Computed values

Crystal & Symmetry & System & Method & RPBE activation energy for H2 dissociation from the gas phase [eV] & H2 dissociation TS energy (RPBE) [eV] & DFT-RPBE energy of side-by-side H2 dissociation products [eV] \\
\hline
AuPtZr & Cmcm, orthorhombic & (001) slab & RPBE & 0.55 & 0.55 & -0.12 \\